Computed values

Task: estimate the r2SCAN+rVV10 result for Sb_2/α-Al2O3(0001) (clean surface) (lowest flat-lying form) (remark: the flat form isn't level).
Answer: minimum Sb–Sb distance within the cluster 2.58 Å, d_min to surface O 2.18 Å, net atomic charge summed over the cluster, Bader method -0.02 e, cluster net spin magnetic moment from Hirshfeld analysis 0.0 Bohr magnetons and adhesion energy of the cluster to the support, without cluster relaxation energy (positive = attractive) 1.48 eV

Q: What does transition-state theory on rev-vdW-DF2//r2SCAN+rVV10 give for the reaction O-[C3H9Si]* + MoO2Cl2 → O-MoO2Cl* + [C3H9Si]Cl at a full inhibitor layer of (dimethylamino)trimethylsilane (bound by SiMe3(NMe2) + H* → SiC3H9* + C2H7N; 3.0 per nm²) on hydroxylated ZrO2(-111) in the monoclinic phase, with 4.5 bridging OH/nm² (1.33 nm² cell, gas at 10 Pa) (remark: not checked against measurements; from a constrained structure, not a true saddle; the top may be a constrained point on the way into the layer; with estimated vibrations)?
A: The log10 of the net rate per site in s⁻¹ at 250 °C, ignoring competing reactions is -10.7, the log10 of the net rate per site in s⁻¹ at 400 °C, ignoring competing reactions is -8.7 and the log10 of the net rate per site in s⁻¹ at 550 °C, ignoring competing reactions is -7.3.

Q: What does RPBE give for CeO2 (Fm-3m) (fluorite-type structure, in tension along [111], other stresses relaxed) (remark: not checked against measurements)?
A: The nominal tensile strain at the stress maximum is 12.5 %.

Q: What does rev-vdW-DF2 give for CH3C(CH2)CH3 adsorbate on Ru/Si-terminated RuSi(110) in the CsCl structure (remark: this method missed its lab check)?
A: The adsorption energy ΔE_ads (exothermic negative) is -0.83 eV and the ΔE_f [CH4(g)/H2(g) reference] is 2.46 eV.

Q: What does HSE06 hybrid DFT give for an O vacancy near the SiO2/Si0.75Ge0.25(001) interface, with Si0.75Ge0.25 strained to Si (0.2 Å into the Si0.75Ge0.25 from interface 2, at a site bonded to 2 Si) (remark: one site in one model; one charge is only metastable; a charge may be bound only by the small cell; this method missed its lab check; includes rebonding)?
A: The vertical transition level relative to the valence band maximum of Si0.75Ge0.25, q = +2 → +1 is -0.04 eV, the reorganisation energy released in charge state +1 after vertical charge transition from +2 is 1.00 eV and the 1D configuration coordinate offset ΔQ, charge states +2/+1 is 8.6 amu^½ Å.

Q: What does transition-state theory on HSE06-D3(BJ)//r2SCAN+rVV10 give for the reaction [C2H5O]* + Hf(NMe2)4 → NMe2* + [C2H5O]Hf(NMe2)3 (Hf(NMe2)4 = tetrakis(dimethylamido)hafnium) at a full inhibitor layer of ethanol (bound by EtOH + OH* → C2H5O* + H2O; 5.6 per nm²) on model native oxide of Cu: Cu2O(100), bridging OH coverage 5.6 per nm² (1.43 nm² cell, gas at 10 Pa) (remark: not checked against measurements; a higher saddle may lie on the way; from a constrained structure, not a true saddle; in the adsorbed product the ligand only bridges to the surface; with estimated vibrations)?
A: The log10 of the reverse rate constant in s⁻¹ at 250 °C is 8.7.

Q: What does transition-state theory on rev-vdW-DF2//r2SCAN+rVV10 give for the reaction aniline → NHPh* + H* (by N-H scission) on amorphous WO3 with 4.1 OH per nm² (a model of tungsten's native oxide) (1.46 nm² cell, gas at 10 Pa) (remark: this method missed its lab check on sticking probabilities; one patch of a glass that a learned potential made; with estimated vibrations)?
A: The log k (base 10, k in s⁻¹) for the surface reaction from the adsorbed state at 250 °C is -3.0.

Task: estimate the LAK on r2SCAN geometries result for an O atom (bonded to 1 Ga and 2 Zn at 1.84 to 1.98 Å) in InGaZnO4 in a low-density amorphous state at 5.24 g/cm³ (defect-free, quenched sample 5) (remark: such values missed their lab check; a learned potential made the glass).
Answer: oxygen-17 quadrupolar coupling C_Q 3.24 MHz